compound  case  functional  remark  reactive adsorption energy from the gas (negative if exothermic) [eV]
Al(CH3)2Cl on mono-Cl-terminated Ge(100)-2×1 (one Cl per dimer atom)  coverage 0.78 per nm², reacted: split into AlCH3Cl2 (with Cl from the surface, on Cl) and CH3 (on Ge), 1 Al-C bond opened  rev-vdW-DF2//r2SCAN+rVV10  not checked against measurements; counts from the monomer, though the vapour can be largely dimers; other products may be lower  -1.42